DFT results

Formula; Symmetry; Case; Functional; Remark; Result; experiment
ZrTi2Pt3Si3; P3m1; +2% biaxial strain in the (0001) plane, other dimensions held; PBEsol; -; "wavenumber of the lowest-lying optical phonon at the Brillouin zone centre (negative if imaginary) 71.10 cm^-1; average high-frequency dielectric constant 18.02; orientationally averaged refractive index in the long-wavelength limit 4.245"; -
rhombohedral Mg2Hg5S7; R3m; +4.5% shear strain between [0001] and [1-100]; PBEsol; -; wavenumber of the lowest-lying optical phonon at the Brillouin zone centre (negative if imaginary) 14.96 cm^-1; -
trigonal CaLaAu2As2; P-3m1; -; SevenNet-0 (machine-learned potential); -; wavenumber of the lowest-lying optical phonon at the Brillouin zone centre (negative if imaginary) 44.46 cm^-1; -
tetragonal Rh2CdIn; P4/mmm; -; PET-OMat-S (machine-learned potential); -; wavenumber of the lowest-lying optical phonon at the Brillouin zone centre (negative if imaginary) 124.7 cm^-1; -
hexagonal PtNi5; P-6m2; +1.5% biaxial strain in the (0001) plane, other dimensions held; r2SCAN; doubtful: the run may have ended in a false, metastable or unconverged electronic or spin state; wavenumber of the lowest-lying optical phonon at the Brillouin zone centre (negative if imaginary) -337.2 cm^-1; -
monoclinic LaSc2F3At6; Cm; on the lattice of LaY2F3At6; r²SCAN+D3(BJ); -; wavenumber of the lowest-lying optical phonon at the Brillouin zone centre (negative if imaginary) -108.6 cm^-1; -
trigonal Fe3PtNi2; P3m1; -; EAM (force field); -; wavenumber of the lowest-lying optical phonon at the Brillouin zone centre (negative if imaginary) 41.74 cm^-1; -
normal spinel MgAl2O4; -; -1.2% uniaxial strain along [111]; r²SCAN+D3(BJ); -; "wavenumber of the lowest-lying optical phonon at the Brillouin zone centre (negative if imaginary) 264.2 cm^-1; average high-frequency dielectric constant 2.893; orientationally averaged refractive index in the long-wavelength limit 1.701; birefringence (ne − no) -0.006"; unstrained MgAl2O4 (Fd-3m): electronic permittivity 3 (square of refractive index), refractive index 1.72 (mean index)
Mo2Si; I4/mcm; +1.8% shear strain between [100] and [001]; HSE06; -; wavenumber of the lowest-lying optical phonon at the Brillouin zone centre (negative if imaginary) 131.1 cm^-1; -
hexagonal Sc4C2SbAs; P-6m2; -; PET-OMat-S (machine-learned potential); -; wavenumber of the lowest-lying optical phonon at the Brillouin zone centre (negative if imaginary) 71.56 cm^-1; -
Cs2Li3I5; C2/m; at 2 GPa; r2SCAN; -; wavenumber of the lowest-lying optical phonon at the Brillouin zone centre (negative if imaginary) 34.63 cm^-1; -
monoclinic IrSnTe4; C2/m; -; LDA; -; wavenumber of the lowest-lying optical phonon at the Brillouin zone centre (negative if imaginary) 58.90 cm^-1; -
GeSnS3Te; P3m1; -0.5% biaxial strain in the (0001) plane; rVV10; -; wavenumber of the lowest-lying optical phonon at the Brillouin zone centre (negative if imaginary) 24.07 cm^-1; -
monoclinic SOI2; P2_1/m; -; HSE06+D3(BJ); -; wavenumber of the lowest-lying optical phonon at the Brillouin zone centre (negative if imaginary) 29.38 cm^-1; -
rhombohedral Zn5Se2Te3; R3m; -; r2SCAN; -; "wavenumber of the lowest-lying optical phonon at the Brillouin zone centre (negative if imaginary) 32.50 cm^-1; orientation-averaged phonon thermal conductivity at 300 K 8.987 W/mK; κph(300 K) perpendicular to the c axis 9.839 W/mK; average κL at 300 K (isotopically pure) 9.305 W/mK"; -
monoclinic MgCd2ZnSe4; Pm; -; r2SCAN; -; "wavenumber of the lowest-lying optical phonon at the Brillouin zone centre (negative if imaginary) 34.39 cm^-1; average high-frequency dielectric constant 5.724; orientationally averaged refractive index in the long-wavelength limit 2.393"; -